Computed values

Within HSE06 + spin-orbit coupling, MgSe/MgSe0.8125Te0.1875 on ZnTe(001) is found to have a CBO (MgSe<sub>0.8125</sub>Te<sub>0.1875</sub> relative to MgSe) of 0.0314 eV, a VBO (MgSe relative to MgSe<sub>0.8125</sub>Te<sub>0.1875</sub>) of -0.439 eV, a theoretical band gap of MgSe of 3.39 eV and a theoretical band gap of MgSe<sub>0.8125</sub>Te<sub>0.1875</sub> of 2.98 eV.